| crystal | space group | functional | result |
|---|---|---|---|
| Ti3ZnCN | P-3m1 | DFT (r2SCAN) | Ti-3d N(EF) per eV per Ti atom 0.69; Zn-3d N(EF) per eV per Zn atom 0.018; C-2p N(EF) per eV per C atom 0.064; N-2p N(EF) per eV per N atom 0.070 |
| ZrRh2Al5 | I4/mmm | DFT (r2SCAN) | Zr-4d N(EF) per eV per Zr atom 1.27; Rh-4d N(EF) per eV per Rh atom 0.70; Al-3p N(EF) per eV per Al atom 0.22 |
| ScTiNi2H6 | Amm2 | DFT (r2SCAN) | Sc-3d N(EF) per eV per Sc atom 0.45; Ti-3d N(EF) per eV per Ti atom 1.03; Ni-3d N(EF) per eV per Ni atom 0.64; H-1s N(EF) per eV per H atom 0.029 |
| Rh4Ir5 | I4/mmm | DFT (r2SCAN) | Rh-4d N(EF) per eV per Rh atom 0.84; Ir-5d N(EF) per eV per Ir atom 0.87 |
| Zr4MnRu3 | P4/mmm | DFT (r2SCAN) | Zr-4d N(EF) per eV per Zr atom 0.41; Mn-3d N(EF) per eV per Mn atom 0.81; Ru-4d N(EF) per eV per Ru atom 0.28 |
| Zr2Rh3Si4 | Cmce | DFT (r2SCAN) | Zr-4d N(EF) per eV per Zr atom 0.58; Rh-4d N(EF) per eV per Rh atom 0.26; Si-3p N(EF) per eV per Si atom 0.16 |
| HfZnGa | Imma | DFT (r2SCAN) | Hf-5d N(EF) per eV per Hf atom 1.05; Zn-3d N(EF) per eV per Zn atom 0.020; Ga-4s N(EF) per eV per Ga atom 0.012; Ga-4p N(EF) per eV per Ga atom 0.18 |
| La5PtIn2 | Pbam | DFT (r2SCAN) | La-5d N(EF) per eV per La atom 1.06; La-4f N(EF) per eV per La atom 0.11; Pt-5d N(EF) per eV per Pt atom 0.15; In-5s N(EF) per eV per In atom 0.025; In-5p N(EF) per eV per In atom 0.75 |
| TaNb2 | Cmmm | DFT (r2SCAN) | Ta-5d N(EF) per eV per Ta atom 1.15; Nb-4d N(EF) per eV per Nb atom 1.15 |
| Y2PdAl6 | P-3m1 | DFT (r2SCAN) | Y-4d N(EF) per eV per Y atom 0.77; Pd-4d N(EF) per eV per Pd atom 0.25; Al-3p N(EF) per eV per Al atom 0.25 |
| MoNi9Sn2 | P4/mmm | DFT (r2SCAN) | Mo-4d N(EF) per eV per Mo atom 1.97; Ni-3d N(EF) per eV per Ni atom 0.70; Sn-5s N(EF) per eV per Sn atom 0.017; Sn-5p N(EF) per eV per Sn atom 0.42 |
| NbRh3Al2 | P4/mmm | DFT (r2SCAN) | Nb-4d N(EF) per eV per Nb atom 0.77; Rh-4d N(EF) per eV per Rh atom 0.26; Al-3p N(EF) per eV per Al atom 0.099 |
| Sc8IrSn2 | C2/m | DFT (r2SCAN) | Sc-3d N(EF) per eV per Sc atom 0.81; Ir-5d N(EF) per eV per Ir atom 0.15; Sn-5s N(EF) per eV per Sn atom 0.008; Sn-5p N(EF) per eV per Sn atom 0.12 |
| SrPtCuAs2 | P4/nmm | DFT (r2SCAN) | Sr-4d N(EF) per eV per Sr atom 0.14; Pt-5d N(EF) per eV per Pt atom 0.25; Cu-3d N(EF) per eV per Cu atom 0.11; As-4s N(EF) per eV per As atom 0.023; As-4p N(EF) per eV per As atom 0.31 |
| FeCo6Al5 | Cmmm | DFT (r2SCAN) | Fe-3d N(EF) per eV per Fe atom 0.22; Co-3d N(EF) per eV per Co atom 0.39; Al-3p N(EF) per eV per Al atom 0.13 |
| La2CrAl3 | R-3m | DFT (r2SCAN) | La-5d N(EF) per eV per La atom 0.68; La-4f N(EF) per eV per La atom 0.10; Cr-3d N(EF) per eV per Cr atom 0.42; Al-3p N(EF) per eV per Al atom 0.22 |